Computed values

Calculations on a neutral molybdenum-on-selenium antisite defect (MoSe) (site 3 of 3) in Mo₄S₅Se₃ in P3m1 (36-atom cell) with rev-vdW-DF2 yield a total magnetization of the cell of 1.925 μB and a largest on-site spin moment of 1.466 μB. With PBEsol, we obtain for a neutral cobalt-on-silver antisite defect (CoAg) in silver cobalt oxide AgCoO₂ in R3̄m (28-atom cell) a total magnetization of the cell of 2 μB and a largest on-site spin moment of 1.707 μB. With PBEsol, we obtain for substitutional nitrogen on the oxygen site (NO) (site 2 of 6) in hafnium zirconium oxide HfZr₃O₈ in Amm2 (6.25% N) a total magnetization of the cell of 0.999 μB and a largest on-site spin moment of 0.424 μB. With r2SCAN+D3(BJ), we obtain for substitutional carbon on the nitrogen site (CN) (site 2 of 6) in indium aluminum nitride InAl₂N₃ in Cm (1 in 18) a total magnetization of the cell of 1 μB and a largest on-site spin moment of 0.342 μB. Calculations on a neutral Si vacancy (site 5 of 5) in SnSi5 in P3m1 (24-atom cell) with WC (remark: doubtful) yield a total magnetization of the cell of 0.452 μB and a largest on-site spin moment of 0.089 μB. With PBEsol, we obtain for substitutional phosphorus on the sulfur site (PS) (next to 2 Sn and 1 Ti) in titanium tin sulfide TiSn₃S₈ in R3̄m (1 in 16) (remark: doubtful) a total magnetization of the cell of 0.964 μB and a largest on-site spin moment of 0.279 μB. Calculations on substitutional zinc on the indium site (ZnIn) in copper indium aluminum oxide Cu₃In₂AlO₆ in C2/m (1 in 6) with r2SCAN yield a total magnetization of the cell of 1 μB and a largest on-site spin moment of 0.124 μB. Calculations on a neutral copper-on-hafnium antisite defect (CuHf) in copper zinc hafnium sulfide Cu₂ZnHfS₄ in I4̄ (32-atom cell) with PBEsol (remark: doubtful) yield a total magnetization of the cell of 0.243 μB and a largest on-site spin moment of 0.032 μB. With r2SCAN, we obtain for N substituting for O (site 5 of 6) in ZrTiSi2O8 in Pm (6.25% N) a total magnetization of the cell of 1 μB and a largest on-site spin moment of 0.577 μB. With optB88-vdW, we obtain for substitutional tin on the iron site (SnFe) (site 1 of 2) in bismuth iron aluminum oxide BiFe₂AlO₆ in R3 (1 in 8) (remark: doubtful: the moment doesn't fit the electron count, so bands are partly filled on this k-mesh) a total magnetization of the cell of 4.899 μB and a largest on-site spin moment of 3.729 μB. Calculations on substitutional cadmium on the aluminum site (CdAl) in cubic AlAs (1 in 27) with AM05 (remark: doubtful) yield a total magnetization of the cell of 0.000 μB and a largest on-site spin moment of 0.000 μB. With r2SCAN, we obtain for a neutral O interstitial in LiCr3O8 in Pnnm (48-atom cell) (remark: not the ground state) a total magnetization of the cell of 12 μB and a largest on-site spin moment of 2.300 μB. With PBEsol, we obtain for substitutional gallium on the germanium site (GaGe) (4-fold site) in Ge₂SiN₄ in R3m (1 in 8) (remark: doubtful) a total magnetization of the cell of 0.193 μB and a largest on-site spin moment of 0.021 μB. With LDA, we obtain for substitutional phosphorus on the selenium site (PSe) (site 3 of 3) in Zn₂SSe in P3m1 (16.7% P) (remark: doubtful) a total magnetization of the cell of 0.112 μB and a largest on-site spin moment of 0.022 μB. With PBE, we obtain for a neutral niobium-on-yttrium antisite defect (NbY) (site 1 of 2) in yttrium tantalum niobium oxide Y₂TaNbO₈ in C2 (24-atom cell) (remark: doubtful: the moment doesn't fit the electron count, so bands are partly filled on this k-mesh) a total magnetization of the cell of 1.292 μB and a largest on-site spin moment of 1.371 μB. With LDA, we obtain for substitutional boron on the beryllium site (BBe) in sodium beryllium arsenide NaBeAs in P6₃/mmc (1 in 8) (remark: doubtful) a total magnetization of the cell of 0.098 μB and a largest on-site spin moment of 0.028 μB. Calculations on a neutral Sb vacancy (site 1 of 2) in Al7P3As2Sb2 in R3m (56-atom cell) with r2SCAN (remark: doubtful) yield a total magnetization of the cell of 1 μB. Calculations on a neutral yttrium vacancy (VY) in LaYAlGaO₆ in R3 (40-atom cell) with PBE yield a total magnetization of the cell of 2.925 μB and a largest on-site spin moment of 0.287 μB. With r2SCAN, we obtain for a neutral tungsten vacancy (VW) in a sheet of tungsten telluride WTe₂ (36-atom cell) (remark: doubtful) a total magnetization of the cell of 2.002 μB. With r2SCAN+D4, we obtain for Si substituting for P (site 2 of 2) in In3P2As in P3m1 (1 in 8) (remark: doubtful) a total magnetization of the cell of 0.220 μB and a largest on-site spin moment of 0.031 μB. Calculations on a neutral silicon vacancy (VSi) in SiO₂ in Ima2 (36-atom cell) with r2SCAN+D3(BJ) yield a total magnetization of the cell of 4 μB and a largest on-site spin moment of 0.790 μB. With PBE+D3(BJ), we obtain for substitutional phosphorus on the sulfur site (PS) in W₂SSe₃ in P3̄m1 (25% P) (remark: doubtful) a total magnetization of the cell of 0.178 μB and a largest on-site spin moment of 0.069 μB. Calculations on substitutional antimony on the tellurium site (SbTe) (site 2 of 2) in Mg₂Hg₂SeTe₃ in Pmm2 (16.7% Sb) with HSE06 (remark: doubtful) yield a total magnetization of the cell of 0.497 μB and a largest on-site spin moment of 0.107 μB. With LDA, we obtain for substitutional barium on the yttrium site (BaY) in lanthanum yttrium oxide LaYO₃ in R32 (1 in 6) (remark: doubtful: the moment doesn't fit the electron count, so bands are partly filled on this k-mesh) a total magnetization of the cell of 0.738 μB and a largest on-site spin moment of 0.089 μB.